{"compound": "Rb4Br3I", "space_group": "Cmmm", "method": "r²SCAN", "formation energy per atom [eV/atom]": -2.02}
{"compound": "Ca₅AsP₇", "space_group": "Cm, no. 8", "method": "LAK", "remark": "doubtful: it includes the strain energy of another functional's geometry", "formation energy per atom [eV/atom]": -1.02}
{"compound": "Zr₂Pt₃Al", "space_group": "R3̄m, no. 166", "method": "r²SCAN", "formation energy per atom [eV/atom]": -1.05}
{"compound": "GaBP₂", "space_group": "R3m, no. 160", "method": "r²SCAN", "formation energy per atom [eV/atom]": -0.23}
{"compound": "NaAg₂YCl₆", "space_group": "R3̄, no. 148", "method": "HSE06", "formation energy per atom [eV/atom]": -1.64}
{"compound": "PdCuSc₂", "space_group": "Fm3̄m, no. 225", "method": "LDA", "formation energy per atom [eV/atom]": -0.60}
{"compound": "TiNb₃Mo₂C₃", "space_group": "P3m1, no. 156", "method": "LDA", "remark": "doubtful: it includes the strain energy of another functional's geometry", "formation energy per atom [eV/atom]": -0.47}
{"compound": "VFeRhPt", "space_group": "Pmmm, no. 47", "method": "optB88-vdW", "remark": "doubtful: it includes the strain energy of another functional's geometry", "formation energy per atom [eV/atom]": -0.41}
{"compound": "Ti4TaCo5", "space_group": "P4/mmm", "method": "MS-B86bl", "remark": "doubtful: it includes the strain energy of another functional's geometry", "formation energy per atom [eV/atom]": -0.40}
{"compound": "Hf₂W₂CN₂", "space_group": "Imm2, no. 44", "method": "PBEsol", "formation energy per atom [eV/atom]": -0.75}
{"compound": "Si₂GeSn", "space_group": "Cm, no. 8", "method": "revTPSS", "remark": "doubtful: it includes the strain energy of another functional's geometry", "formation energy per atom [eV/atom]": 0.19}
{"compound": "Nb₂TaIr", "space_group": "P4₂/mmc, no. 131", "method": "PET-MAD-S 1.6 (machine-learned potential)", "formation energy per atom [eV/atom]": -0.45}
{"compound": "Al₃BN₂P₂", "space_group": "P4̄m2, no. 115", "method": "OFR2", "formation energy per atom [eV/atom]": -0.84}
{"compound": "Mg₃CdO₄", "space_group": "Cmmm, no. 65", "method": "PBEsol", "formation energy per atom [eV/atom]": -2.28}
{"compound": "CaHfIr", "space_group": "P4/nmm, no. 129", "method": "HSE06", "remark": "doubtful: it includes the strain energy of another functional's geometry", "formation energy per atom [eV/atom]": -0.65}
{"compound": "K₆Hg₃O", "space_group": "C2/m, no. 12", "method": "rev-vdW-DF2", "remark": "doubtful: it includes the strain energy of another functional's geometry", "formation energy per atom [eV/atom]": -0.49}